Computed values

Formula  Space group  Theory  Remark  Result
Be2Cd3STe4  R3m, rhombohedral  r2SCAN  -  calculated bandgap 1.04 eV
ZrTiSi  Fmmm, orthorhombic  PBEsol  -  ΔE_f -0.75 eV atom⁻¹
MgCdGe2Bi2As2  C2, monoclinic  TM  doubtful: it includes the strain energy of another functional's geometry  enthalpy of mixing ΔH_mix from the I-4 end members MgCdGe2As4 and MgCdGe2Bi4 25.09 meV/atom
Sr2CuZn  R3m, rhombohedral  r2SCAN+SOC  -  mean atomic volume 32.8 Å3/atom
K2SnSe3  P-1, triclinic  RS-DDH  -  calculated minimum direct band gap 3.265 eV
PbWO5  Cm  HLE17  doubtful  direction-averaged hole mass m_h (harmonic mean) 2.165 m_e
CdZn2Te3  P31m, trigonal  r2SCAN+D3(BJ)  -  direction-averaged hole mass m_h (harmonic mean) 0.271 m_e
Sr2TiRuO6  I4/m, tetragonal  TM  -  density of states within about 0.2 eV of the Fermi energy 0.224 states/eV per atom; spin polarization P close to the Fermi level -96.41 %; largest atomic spin magnetic moment 1.371 μ_B